Relaxed structures from a DFT study of Ga on Zn's site next to a vacancy of Zn in ZnO (P63mc)

They can include metastable forms and reference structures, such as a clean host or a free molecule. Learned potentials proposed many of the starting structures, and made any amorphous part.

A periodic cell (GaO150Zn148, charge +1, net moment 2 μB), relaxed in DD-r2SCAN (23.1% exact exchange):
299
Lattice="16.1289 0 0 -8.0644 13.968 0 0 0 15.5288" pbc="T T T"
Zn 0.004 1.854 0.006
Zn 3.22 1.854 0.006
Zn 6.461 1.868 0.008
Zn 12.892 1.868 0.008
Zn -1.623 4.658 0.013
Zn 1.612 4.662 0.037
Zn 4.847 4.658 0.013
Zn -0.001 7.447 -0.001
Zn 3.225 7.447 -0.001
Zn -1.608 10.237 0
Zn 4.832 10.237 0
Zn -3.218 13.04 0.012
Zn 6.442 13.04 0.012
O -6.452 13.007 1.868
O -0.017 1.865 1.989
O 3.241 1.865 1.989
O 6.455 1.861 1.972
O 9.677 1.861 1.962
O 12.898 1.861 1.972
O -1.615 4.656 1.975
O 1.612 4.654 1.992
O 4.84 4.656 1.975
O 8.064 4.656 1.963
O 11.289 4.656 1.963
O -3.227 7.45 1.961
O -0.001 7.447 1.967
O 3.225 7.447 1.967
O 6.451 7.45 1.961
O 9.677 7.449 1.958
O -4.841 10.241 1.956
O -1.614 10.242 1.966
O 1.612 10.241 1.965
O 4.839 10.242 1.966
O 8.065 10.241 1.956
O -3.23 13.036 1.969
O -0.002 13.035 1.961
O 3.227 13.035 1.961
O 6.455 13.036 1.969
Zn 1.612 0.942 2.552
Zn 4.849 0.932 2.6
Zn 8.069 0.927 2.587
Zn 11.284 0.927 2.587
Zn 14.504 0.932 2.6
Zn -0.007 3.726 2.603
Zn 3.232 3.726 2.603
Zn 6.456 3.726 2.591
Zn 9.677 3.724 2.583
Zn 12.897 3.725 2.591
Zn -1.616 6.522 2.589
Zn 1.612 6.525 2.596
Zn 4.84 6.522 2.589
Zn 8.065 6.518 2.582
Zn 11.289 6.518 2.582
Zn -3.225 9.308 2.584
Zn 0 9.311 2.586
Zn 3.224 9.311 2.586
Zn 6.449 9.308 2.584
Zn 9.677 9.304 2.583
Zn -4.826 12.089 2.586
Zn -1.608 12.102 2.588
Zn 1.612 12.104 2.582
Zn 4.832 12.102 2.588
Zn 8.05 12.089 2.586
O 1.612 0.918 4.527
O 9.677 9.314 4.549
O -4.844 12.104 4.538
O 8.069 12.104 4.538
O 4.842 0.926 4.566
O 8.065 0.928 4.555
O 11.288 0.928 4.555
O 14.511 0.926 4.566
O -0.002 3.724 4.572
O 3.227 3.724 4.572
O 6.453 3.724 4.559
O 9.677 3.724 4.553
O 12.9 3.724 4.559
O -1.616 6.52 4.558
O 1.612 6.522 4.562
O 4.84 6.52 4.558
O 8.065 6.52 4.552
O 11.288 6.52 4.552
O -3.229 9.314 4.552
O -0.002 9.312 4.555
O 3.226 9.312 4.555
O 6.454 9.314 4.552
O -1.614 12.103 4.554
O 1.612 12.105 4.551
O 4.838 12.103 4.554
Zn 0.001 1.855 5.163
Zn 3.223 1.855 5.163
Zn 6.457 1.862 5.174
Zn 9.677 1.863 5.172
Zn 12.896 1.862 5.174
Zn -1.62 4.659 5.175
Zn 1.612 4.661 5.174
Zn 4.844 4.659 5.175
Zn 8.067 4.659 5.172
Zn 11.286 4.659 5.172
Zn -3.23 7.452 5.174
Zn -0.003 7.452 5.176
Zn 3.228 7.452 5.176
Zn 6.454 7.452 5.174
Zn 9.677 7.451 5.173
Zn -4.841 10.24 5.174
Zn -1.615 10.24 5.174
Zn 1.612 10.243 5.171
Zn 4.839 10.24 5.174
Zn 8.066 10.24 5.174
Zn -6.452 13.031 5.167
Zn -3.226 13.028 5.172
Zn 0 13.034 5.173
Zn 3.224 13.034 5.173
Zn 6.451 13.028 5.172
O -0.004 1.859 7.143
O 3.228 1.859 7.143
O 6.456 1.863 7.146
O 9.677 1.863 7.144
O 12.897 1.863 7.146
O -1.62 4.659 7.147
O 1.612 4.659 7.147
O 4.844 4.659 7.147
O 8.065 4.659 7.143
O 11.288 4.659 7.143
O -0.003 7.449 7.146
O 3.227 7.449 7.146
O -3.229 7.453 7.144
O 6.454 7.453 7.144
O 9.677 7.456 7.144
O -4.842 10.244 7.14
O -1.616 10.241 7.144
O 1.612 10.242 7.142
O 4.841 10.241 7.144
O 8.067 10.244 7.14
O -6.452 13.026 7.128
O -3.228 13.028 7.14
O -0.001 13.034 7.144
O 3.226 13.034 7.144
O 6.453 13.028 7.14
Zn 1.612 0.914 7.719
Zn 4.85 0.921 7.74
Zn 14.503 0.921 7.74
Zn -0.005 3.731 7.737
Zn 3.229 3.731 7.737
Zn 8.068 0.927 7.758
Zn 11.285 0.927 7.758
Zn 6.457 3.726 7.758
Zn 9.677 3.726 7.757
Zn 12.896 3.726 7.758
Zn -1.618 6.524 7.759
Zn 1.612 6.525 7.757
Zn 4.843 6.524 7.759
Zn 8.066 6.521 7.758
Zn 11.287 6.521 7.758
Zn -3.231 9.315 7.763
Zn -0.001 9.313 7.757
Zn 3.226 9.313 7.757
Zn 6.456 9.315 7.763
Zn 9.677 9.316 7.77
Zn -4.842 12.102 7.767
Zn -1.613 12.101 7.76
Zn 1.612 12.103 7.759
Zn 4.837 12.101 7.76
Zn 8.067 12.102 7.767
O 1.612 0.927 9.7
O 4.845 0.922 9.724
O 8.066 0.928 9.732
O 11.288 0.928 9.732
O 14.509 0.922 9.723
O 0 3.724 9.723
O 3.225 3.724 9.723
O 6.451 3.723 9.734
O 9.677 3.725 9.73
O 12.902 3.723 9.734
O -1.616 6.519 9.733
O 1.612 6.519 9.732
O 4.841 6.519 9.733
O 8.066 6.52 9.731
O 11.288 6.52 9.731
O -3.233 9.317 9.735
O 0 9.311 9.729
O 3.225 9.311 9.729
O 6.458 9.317 9.735
O 9.677 9.322 9.742
O -4.839 12.114 9.728
O -1.612 12.104 9.734
O 1.612 12.103 9.732
O 4.836 12.104 9.734
O 8.063 12.114 9.728
Zn 0.008 1.847 10.225
Zn 3.216 1.847 10.225
Zn 6.458 1.861 10.337
Zn 9.677 1.864 10.341
Zn 12.896 1.861 10.337
Zn -1.618 4.66 10.336
Zn 1.612 4.661 10.328
Zn 4.843 4.66 10.336
Zn 8.066 4.659 10.343
Zn 11.287 4.659 10.343
Zn -3.232 7.455 10.343
Zn -0.003 7.452 10.341
Zn 3.228 7.452 10.341
Zn 6.456 7.455 10.343
Zn 9.677 7.456 10.345
Zn -1.614 10.239 10.342
Zn 1.612 10.241 10.344
Zn 4.839 10.239 10.342
Zn -3.227 13.024 10.346
Zn 0.001 13.033 10.346
Zn 3.223 13.033 10.346
Zn 6.451 13.024 10.346
Zn -4.842 10.258 10.362
Zn 8.066 10.258 10.362
Zn -6.452 13.043 10.407
O -0.226 1.995 12.225
O 3.451 1.995 12.225
O 6.452 1.862 12.316
O 9.677 1.867 12.315
O 12.901 1.862 12.316
O -1.615 4.653 12.317
O 1.612 4.665 12.312
O 4.839 4.653 12.317
O 8.063 4.658 12.316
O 11.29 4.658 12.316
O -3.229 7.449 12.317
O -0.005 7.443 12.316
O 3.229 7.443 12.316
O 6.454 7.449 12.317
O 9.677 7.457 12.318
O -1.607 10.231 12.315
O 1.612 10.238 12.317
O 4.831 10.231 12.315
O -4.827 10.25 12.34
O 8.051 10.25 12.34
O -6.452 12.989 12.309
O -3.217 13.017 12.329
O -0.001 13.035 12.321
O 3.226 13.035 12.321
O 6.442 13.017 12.329
Zn 8.077 0.928 12.933
Zn 11.277 0.928 12.933
Zn 6.462 3.727 12.937
Zn 9.677 3.729 12.934
Zn 12.892 3.727 12.937
Zn -1.624 6.529 12.935
Zn 1.612 6.545 12.937
Zn 4.849 6.529 12.935
Zn 8.069 6.522 12.932
Zn 11.285 6.522 12.932
Zn -3.224 9.311 12.932
Zn 0.003 9.306 12.934
Zn 3.221 9.306 12.934
Zn 6.448 9.311 12.932
Zn 9.677 9.324 12.921
Zn -4.877 12.14 12.906
Zn -1.6 12.081 12.933
Zn 1.612 12.1 12.932
Zn 4.824 12.081 12.933
Zn 8.102 12.14 12.906
Zn 4.923 0.861 12.977
Zn 14.431 0.861 12.977
Zn 0.005 3.833 12.992
Zn 3.219 3.833 12.992
O 4.839 0.929 14.916
O 8.061 0.928 14.903
O 11.293 0.928 14.903
O 14.514 0.929 14.916
O 0.006 3.718 14.926
O 3.219 3.718 14.926
O 6.448 3.723 14.906
O 9.677 3.723 14.904
O 12.906 3.723 14.906
O -1.613 6.514 14.905
O 1.612 6.507 14.906
O 4.837 6.514 14.905
O 8.062 6.521 14.903
O 11.291 6.521 14.903
O -3.231 9.325 14.908
O 0 9.307 14.905
O 3.225 9.307 14.905
O 6.455 9.325 14.908
O 9.677 9.319 14.9
O -1.631 12.104 14.907
O 1.612 12.103 14.904
O 4.856 12.104 14.907
O -4.926 12.159 14.954
O 8.151 12.159 14.954
O 1.612 0.862 15.129
Zn 9.677 1.861 15.523
Zn 8.066 4.659 15.523
Zn 11.287 4.659 15.523
Zn 9.677 7.449 15.517
Zn -3.227 7.452 15.522
Zn 6.451 7.452 15.522
Zn -4.843 10.23 15.521
Zn 1.612 10.24 15.525
Zn 8.068 10.23 15.521
Zn -0.002 13.033 15.521
Zn 3.227 13.033 15.521
Ga -6.452 13.069 15.507

A periodic cell (GaO150Zn148, net moment 1 μB), relaxed in DD-r2SCAN (23.1% exact exchange):
299
Lattice="16.1289 0 0 -8.0644 13.968 0 0 0 15.5288" pbc="T T T"
Zn -0.003 1.857 0.002
Zn 12.895 1.854 0.003
Zn -1.612 4.653 0.001
Zn -3.223 7.454 -0.001
Zn 6.448 7.452 -0.001
Zn 9.676 7.453 -0.001
Zn 8.063 10.246 0
Zn 4.835 10.251 0.004
Zn 3.221 13.04 0.002
Zn 6.446 13.038 0.01
O 6.453 1.865 1.932
O 9.675 1.851 1.92
O 0.007 13.034 1.938
O -0.006 1.858 1.972
O 3.228 1.859 1.962
O 12.897 1.865 1.96
O -1.613 4.657 1.973
O 1.612 4.657 1.966
O 4.836 4.657 1.963
O 8.062 4.653 1.954
O 11.292 4.652 1.961
O 9.676 7.448 1.973
O -3.226 7.451 1.971
O -0.001 7.451 1.969
O 3.226 7.451 1.968
O 6.451 7.451 1.972
O -4.84 10.244 1.967
O -1.613 10.248 1.964
O 1.612 10.245 1.967
O 8.063 10.244 1.971
O 4.837 10.251 1.974
O -6.453 13.035 1.968
O -3.221 13.038 1.963
O 3.217 13.037 1.958
O 6.443 13.039 1.981
Zn 9.673 3.683 2.468
Zn 1.616 0.931 2.582
Zn 4.858 0.936 2.587
Zn 8.077 0.934 2.631
Zn 11.262 0.939 2.645
Zn 14.499 0.936 2.6
Zn 0.003 3.72 2.58
Zn 3.226 3.719 2.577
Zn 6.445 3.707 2.569
Zn 12.907 3.713 2.581
Zn -1.611 6.52 2.584
Zn 1.613 6.519 2.581
Zn 4.836 6.516 2.582
Zn 8.06 6.514 2.575
Zn 11.291 6.517 2.574
Zn -3.222 9.32 2.581
Zn -0.001 9.318 2.582
Zn 3.223 9.316 2.583
Zn 6.447 9.318 2.583
Zn 9.678 9.316 2.583
Zn -4.831 12.112 2.583
Zn -1.597 12.121 2.59
Zn 1.606 12.116 2.589
Zn 4.818 12.119 2.604
Zn 8.061 12.11 2.586
O 7.935 0.879 4.51
O 11.406 0.888 4.534
O 3.214 3.726 4.55
O 6.423 3.73 4.544
O 9.677 3.991 4.457
O 1.611 0.929 4.554
O 4.805 0.937 4.552
O 14.541 0.942 4.575
O 0.011 3.727 4.553
O 12.931 3.726 4.565
O -1.614 6.517 4.559
O 1.612 6.518 4.554
O 4.838 6.517 4.556
O 8.064 6.51 4.556
O 11.289 6.513 4.554
O -3.231 9.306 4.553
O 0 9.303 4.555
O 3.224 9.301 4.555
O 6.453 9.308 4.557
O 9.676 9.307 4.557
O -4.839 12.104 4.554
O -1.616 12.083 4.555
O 1.616 12.088 4.565
O 4.829 12.09 4.579
O 8.06 12.106 4.558
Zn 12.887 1.85 5.146
Zn 0.013 13.084 5.15
Zn 3.195 13.084 5.132
Zn 6.465 1.846 5.162
Zn 0.015 1.867 5.172
Zn 3.219 1.863 5.171
Zn -1.584 4.659 5.172
Zn 1.616 4.661 5.172
Zn 4.815 4.653 5.171
Zn 7.954 4.676 5.212
Zn 11.391 4.684 5.212
Zn 0.002 7.449 5.171
Zn 3.224 7.446 5.17
Zn -3.221 7.458 5.17
Zn 6.444 7.454 5.169
Zn 9.675 7.452 5.173
Zn -4.838 10.248 5.168
Zn -1.612 10.242 5.168
Zn 1.611 10.238 5.165
Zn 4.833 10.236 5.167
Zn 8.063 10.246 5.168
Zn -6.45 13.036 5.165
Zn -3.209 13.044 5.153
Zn 6.438 13.041 5.155
O -0.013 1.867 7.149
O 3.217 1.867 7.146
O 6.448 1.871 7.149
O -1.621 4.641 7.148
O 1.611 4.658 7.145
O 4.838 4.658 7.144
O -3.227 7.442 7.141
O 0 7.445 7.144
O 3.226 7.448 7.144
O 6.453 7.447 7.142
O 9.675 7.445 7.143
O -4.841 10.239 7.141
O -1.613 10.233 7.142
O 4.83 10.25 7.146
O 8.06 10.24 7.141
O 1.624 10.25 7.144
O -6.456 13.038 7.14
O -3.229 13.036 7.133
O 0.002 13.027 7.139
O 6.447 13.038 7.138
O 12.828 1.815 7.195
O 8.067 4.65 7.153
O 11.298 4.658 7.153
O 3.23 13.137 7.188
O 9.759 1.838 7.406
Zn 4.838 0.93 7.746
Zn 8.076 0.937 7.694
Ga 11.276 0.942 7.741
Zn -4.838 12.106 7.749
Zn -1.615 12.105 7.739
Zn 1.594 12.105 7.749
Zn 1.611 0.93 7.758
Zn 14.532 0.917 7.761
Zn 0.007 3.727 7.769
Zn 3.225 3.725 7.762
Zn 6.441 3.717 7.773
Zn 9.679 3.724 7.764
Zn 12.904 3.733 7.78
Zn -1.613 6.516 7.76
Zn 1.614 6.519 7.764
Zn 4.838 6.518 7.763
Zn 8.063 6.522 7.772
Zn 11.288 6.53 7.774
Zn -3.226 9.311 7.757
Zn 0.003 9.313 7.754
Zn 3.225 9.305 7.763
Zn 6.448 9.311 7.758
Zn 9.675 9.313 7.759
Zn 4.85 12.101 7.752
Zn 8.066 12.103 7.753
O 11.332 0.909 9.634
O 1.609 0.929 9.729
O 4.831 0.929 9.72
O 8.053 0.919 9.713
O 14.521 0.927 9.726
O -0.001 3.724 9.737
O 3.223 3.726 9.732
O 6.45 3.73 9.739
O 12.903 3.721 9.738
O -1.614 6.515 9.73
O 1.612 6.518 9.734
O 4.838 6.52 9.733
O 8.063 6.523 9.737
O 11.293 6.522 9.739
O -3.228 9.308 9.728
O 0.002 9.31 9.726
O 3.227 9.311 9.732
O 6.452 9.311 9.729
O 9.676 9.31 9.73
O -4.842 12.102 9.722
O -1.618 12.097 9.715
O 1.62 12.104 9.717
O 4.845 12.102 9.719
O 8.065 12.103 9.725
O 9.683 3.751 9.751
Zn 3.225 1.86 10.343
Zn 6.451 1.854 10.327
Zn 9.664 1.864 10.274
Zn -0.001 7.451 10.349
Zn -4.839 10.244 10.346
Zn -1.614 10.242 10.341
Zn 1.611 10.241 10.344
Zn 4.84 10.239 10.349
Zn 8.065 10.242 10.349
Zn -6.45 13.034 10.346
Zn -3.226 13.034 10.334
Zn -0.008 13.034 10.323
Zn 3.231 13.012 10.341
Zn 6.458 13.03 10.349
Zn 0.006 1.861 10.353
Zn 12.926 1.864 10.353
Zn -1.608 4.659 10.357
Zn 1.614 4.657 10.354
Zn 4.835 4.657 10.351
Zn 8.061 4.66 10.358
Zn 11.293 4.665 10.366
Zn 3.225 7.449 10.353
Zn -3.222 7.453 10.355
Zn 6.449 7.452 10.354
Zn 9.677 7.452 10.356
O -0.003 1.861 12.321
O 3.222 1.861 12.314
O 6.449 1.862 12.3
O 9.691 1.856 12.258
O 12.903 1.858 12.305
O -1.612 4.655 12.324
O 1.611 4.656 12.323
O 4.834 4.659 12.32
O 8.064 4.657 12.327
O 11.296 4.657 12.332
O -3.224 7.449 12.324
O -0.001 7.449 12.319
O 3.225 7.451 12.322
O 6.451 7.452 12.323
O 9.678 7.45 12.325
O -4.839 10.242 12.317
O -1.612 10.24 12.312
O 1.615 10.242 12.312
O 4.838 10.246 12.318
O 8.063 10.244 12.32
O -6.454 13.035 12.317
O -3.227 13.034 12.305
O 0.002 13.029 12.295
O 3.229 13.038 12.295
O 6.45 13.036 12.315
Zn 1.614 0.929 12.938
Zn 4.84 0.928 12.924
Zn 8.071 0.929 12.89
Zn 11.286 0.929 12.922
Zn 14.516 0.926 12.943
Zn 0.001 3.722 12.943
Zn 3.225 3.721 12.937
Zn 6.447 3.719 12.926
Zn 9.678 3.71 12.917
Zn 12.907 3.719 12.94
Zn -1.612 6.518 12.943
Zn 1.612 6.519 12.939
Zn 4.838 6.519 12.941
Zn 8.063 6.52 12.941
Zn 11.291 6.522 12.944
Zn -3.224 9.315 12.937
Zn 0 9.315 12.936
Zn 3.225 9.314 12.94
Zn 6.45 9.315 12.942
Zn 9.677 9.315 12.94
Zn -4.837 12.107 12.934
Zn -1.612 12.107 12.924
Zn 1.612 12.107 12.925
Zn 4.838 12.107 12.94
Zn 8.064 12.106 12.942
O 1.611 0.931 14.907
O 4.837 0.928 14.891
O 8.065 0.927 14.858
O 11.294 0.926 14.88
O 14.513 0.928 14.907
O -0.001 3.722 14.912
O 3.224 3.722 14.906
O 6.447 3.724 14.895
O 9.678 3.72 14.895
O 12.907 3.719 14.907
O -1.613 6.517 14.913
O 1.612 6.519 14.909
O 4.838 6.519 14.91
O 8.063 6.522 14.912
O 11.291 6.52 14.915
O -3.225 9.314 14.908
O 0.001 9.314 14.905
O 3.226 9.315 14.909
O 6.448 9.315 14.913
O 9.676 9.314 14.911
O -4.839 12.107 14.904
O -1.614 12.106 14.892
O 1.616 12.107 14.889
O 4.838 12.109 14.905
O 8.06 12.108 14.912
Zn 9.673 1.841 15.491
Zn 3.231 1.857 15.523
Zn 6.459 1.852 15.505
Zn 1.614 4.655 15.524
Zn 4.838 4.652 15.522
Zn 8.058 4.652 15.502
Zn 11.294 4.652 15.508
Zn 0.001 7.454 15.526
Zn 3.224 7.452 15.526
Zn -4.837 10.247 15.525
Zn -1.611 10.252 15.524
Zn 1.612 10.252 15.526
Zn -6.451 13.037 15.526
Zn -3.221 13.038 15.524
Zn 0.001 13.042 15.511

A periodic cell (GaO150Zn148, charge -1), relaxed in DD-r2SCAN (23.1% exact exchange):
299
Lattice="16.1289 0 0 -8.0644 13.968 0 0 0 15.5288" pbc="T T T"
Zn 6.431 1.844 0.005
Zn 0.003 1.857 0.014
Zn 9.667 1.856 0.002
Zn 12.905 1.861 0.003
Zn 1.612 4.658 0.005
Zn 11.29 4.668 0.002
Zn -3.231 7.487 0.005
Zn -0.007 7.455 0
Zn 3.223 7.451 -0.001
Zn 9.682 7.476 0.005
Zn 1.604 10.246 0
Zn 4.836 10.243 0.005
Zn -4.842 10.257 0.038
Ga -6.453 13.037 0
Zn -3.24 13.032 0.038
Zn -0.035 13.023 0.005
Zn 6.458 13.036 0.014
O -6.657 13.155 1.775
O 3.218 1.877 1.949
O -4.845 10.062 1.899
O 8.048 10.242 1.949
O -3.072 13.133 1.899
O -0.002 1.883 1.966
O 6.457 1.894 1.964
O 9.675 1.86 1.969
O 12.907 1.86 1.969
O -1.608 4.653 1.965
O 1.615 4.661 1.97
O 4.832 4.663 1.965
O 8.061 4.658 1.964
O 11.291 4.659 1.969
O -3.203 7.431 1.963
O 0.01 7.446 1.968
O 3.226 7.449 1.968
O 9.652 7.429 1.964
O 6.442 7.452 1.965
O -1.592 10.231 1.955
O 1.621 10.236 1.968
O 4.835 10.238 1.97
O 0.027 13.026 1.963
O 3.231 13.034 1.965
O 6.432 13.028 1.966
Zn 1.633 0.911 2.582
Zn 4.827 0.902 2.582
Zn 8.041 0.917 2.568
Zn 11.287 0.929 2.58
Zn 14.53 0.923 2.579
Zn 0.002 3.73 2.592
Zn 3.226 3.721 2.589
Zn 6.449 3.731 2.586
Zn 9.674 3.726 2.578
Zn 12.903 3.728 2.58
Zn -1.609 6.519 2.585
Zn 1.615 6.52 2.591
Zn 4.837 6.519 2.588
Zn 8.057 6.517 2.586
Zn 11.291 6.546 2.568
Zn -3.245 9.349 2.576
Zn -0.002 9.313 2.587
Zn 3.226 9.309 2.591
Zn 6.455 9.313 2.589
Zn 9.696 9.336 2.582
Zn -1.655 12.104 2.576
Zn 1.614 12.101 2.585
Zn 4.835 12.101 2.592
Zn 8.091 12.098 2.582
O 1.602 0.941 4.542
O 8.068 0.934 4.548
O 11.289 6.513 4.548
O 8.05 12.11 4.542
O 11.293 0.931 4.554
O 14.514 0.932 4.553
O 4.844 0.957 4.558
O 0 3.728 4.562
O 3.223 3.725 4.56
O 6.451 3.735 4.559
O 9.677 3.724 4.552
O 12.904 3.722 4.554
O -1.604 6.508 4.558
O 1.616 6.517 4.562
O 4.837 6.519 4.559
O 8.055 6.513 4.559
O -3.209 9.292 4.556
O 0.008 9.307 4.56
O 3.228 9.309 4.562
O 6.45 9.314 4.56
O 9.658 9.294 4.558
O -1.588 12.101 4.556
O 1.626 12.103 4.558
O 4.836 12.103 4.562
O -4.843 12.108 4.934
Zn -4.837 10.242 5.119
Zn -3.224 13.036 5.119
Zn 3.224 1.849 5.168
Zn -0.001 1.862 5.169
Zn 6.455 1.865 5.163
Zn 9.676 1.862 5.162
Zn 12.903 1.862 5.169
Zn -1.615 4.653 5.175
Zn 1.613 4.654 5.176
Zn 4.837 4.654 5.173
Zn 8.066 4.655 5.172
Zn 11.29 4.657 5.162
Zn -3.225 7.445 5.16
Zn -0.001 7.45 5.172
Zn 3.226 7.449 5.177
Zn 9.677 7.445 5.163
Zn 6.452 7.452 5.173
Zn -1.62 10.247 5.163
Zn 1.612 10.244 5.172
Zn 4.84 10.243 5.176
Zn 8.075 10.251 5.168
Zn -6.452 13.037 5.159
Zn 0.004 13.037 5.16
Zn 3.227 13.039 5.175
Zn 6.451 13.037 5.169
O -0.01 1.874 7.144
O 3.221 1.872 7.145
O 6.462 1.877 7.14
O 9.681 1.864 7.138
O 12.902 1.863 7.144
O -1.615 4.652 7.148
O 1.611 4.659 7.149
O 4.838 4.66 7.146
O 8.066 4.655 7.145
O 11.29 4.651 7.138
O -3.219 7.431 7.137
O 0.004 7.445 7.145
O 3.226 7.449 7.15
O 6.447 7.448 7.146
O 9.67 7.433 7.14
O -1.602 10.237 7.142
O 1.619 10.242 7.145
O 4.835 10.242 7.149
O 8.053 10.242 7.145
O 0.019 13.04 7.137
O 3.228 13.04 7.148
O 6.437 13.039 7.144
O -4.84 10.185 7.157
O -6.504 13.067 7.177
O -3.176 13.066 7.157
Zn -4.833 12.102 7.578
Zn 4.844 0.938 7.745
Zn 8.065 0.931 7.747
Zn 11.29 6.518 7.747
Zn -3.221 9.303 7.741
Zn 9.674 9.304 7.745
Zn -1.603 12.106 7.741
Zn 1.608 0.942 7.761
Zn 11.289 0.933 7.759
Zn 14.516 0.931 7.756
Zn -0.002 3.728 7.762
Zn 3.226 3.727 7.758
Zn 6.453 3.729 7.758
Zn 9.678 3.724 7.756
Zn 12.9 3.725 7.759
Zn -1.61 6.516 7.758
Zn 1.613 6.519 7.764
Zn 4.838 6.519 7.764
Zn 8.061 6.515 7.758
Zn 0.003 9.31 7.753
Zn 3.225 9.311 7.764
Zn 6.449 9.31 7.758
Zn 1.616 12.104 7.758
Zn 4.834 12.105 7.762
Zn 8.052 12.103 7.761
O -4.839 12.105 9.639
O 1.608 0.947 9.74
O 4.84 0.944 9.727
O 8.069 0.934 9.722
O 11.289 0.932 9.734
O 14.511 0.934 9.734
O -0.003 3.728 9.737
O 3.225 3.734 9.732
O 6.452 3.73 9.731
O 9.678 3.724 9.731
O 12.901 3.725 9.734
O -1.611 6.515 9.731
O 1.613 6.519 9.736
O 4.836 6.519 9.736
O 8.06 6.515 9.731
O 11.29 6.512 9.722
O -3.218 9.303 9.721
O 0.008 9.307 9.726
O 3.225 9.311 9.736
O 6.443 9.307 9.732
O 9.666 9.304 9.727
O -1.601 12.103 9.721
O 1.616 12.105 9.731
O 4.834 12.106 9.737
O 8.048 12.101 9.74
Zn -0.006 1.866 10.347
Zn 3.23 1.868 10.335
Zn 6.456 1.862 10.337
Zn 9.675 1.863 10.349
Zn 12.899 1.865 10.35
Zn 1.611 4.658 10.349
Zn 4.841 4.656 10.349
Zn 11.288 4.657 10.349
Zn -3.229 7.448 10.338
Zn 6.452 7.447 10.349
Zn 9.679 7.446 10.337
Zn -0.003 7.451 10.349
Zn -1.611 10.242 10.325
Zn 1.61 10.244 10.349
Zn 4.836 10.243 10.349
Zn 8.062 10.236 10.335
Zn -4.837 10.26 10.279
Zn -6.433 13.026 10.274
Zn -3.24 13.027 10.279
Zn -0.001 13.039 10.338
Zn 6.445 13.04 10.347
Zn -1.617 4.658 10.351
Zn 8.066 4.655 10.35
Zn 3.224 7.45 10.352
Zn 3.221 13.039 10.351
O -0.003 1.864 12.326
O 3.222 1.868 12.311
O 6.455 1.864 12.307
O 9.676 1.863 12.321
O 12.901 1.863 12.323
O -1.615 4.657 12.324
O 1.611 4.658 12.321
O 4.839 4.656 12.321
O 8.064 4.656 12.321
O 11.288 4.657 12.321
O -3.23 7.447 12.308
O -0.002 7.45 12.319
O 3.225 7.45 12.324
O 6.451 7.449 12.321
O 9.678 7.445 12.307
O -1.609 10.241 12.293
O 1.611 10.245 12.319
O 4.836 10.243 12.321
O 8.057 10.244 12.311
O -4.841 10.255 12.27
O -6.453 13.037 12.269
O -3.237 13.032 12.27
O 0 13.041 12.308
O 3.223 13.038 12.324
O 6.449 13.038 12.326
Zn 1.616 0.924 12.879
Zn 4.842 0.92 12.905
Zn 8.06 0.929 12.941
Zn 11.285 0.932 12.942
Zn 14.511 0.934 12.94
Zn -0.002 3.73 12.938
Zn 3.226 3.727 12.934
Zn 6.452 3.719 12.939
Zn 9.676 3.725 12.943
Zn 12.899 3.728 12.942
Zn -1.62 6.526 12.939
Zn 1.609 6.522 12.939
Zn 4.839 6.518 12.94
Zn 8.069 6.52 12.939
Zn 11.29 6.523 12.941
Zn -3.232 9.32 12.904
Zn -0.008 9.316 12.935
Zn 3.221 9.314 12.939
Zn 6.45 9.311 12.934
Zn 9.689 9.314 12.905
Zn -4.84 12.106 12.881
Zn -1.623 12.106 12.904
Zn 1.603 12.108 12.939
Zn 4.833 12.104 12.938
Zn 8.072 12.106 12.879
O 1.616 0.836 14.887
O 4.824 0.929 14.861
O 8.056 0.925 14.907
O 11.292 0.93 14.911
O 14.527 0.924 14.91
O 0.008 3.709 14.908
O 3.214 3.713 14.904
O 6.447 3.72 14.906
O 9.678 3.724 14.911
O 12.905 3.724 14.911
O -1.618 6.522 14.907
O 1.61 6.518 14.909
O 4.838 6.519 14.91
O 8.066 6.525 14.906
O 11.291 6.529 14.907
O -3.233 9.336 14.862
O -0.003 9.313 14.902
O 3.225 9.314 14.909
O 6.456 9.328 14.904
O 9.672 9.325 14.861
O -1.637 12.099 14.862
O 1.606 12.108 14.907
O 4.856 12.107 14.908
O -4.947 12.168 14.883
O 8.148 12.15 14.887
Zn 3.246 1.854 15.522
Zn -1.611 4.661 15.527
Zn 4.836 4.65 15.526
Zn 8.06 4.658 15.526
Zn 6.455 7.454 15.526
Zn 8.081 10.23 15.522
Zn -1.627 10.251 15.523
Zn 3.222 13.032 15.527
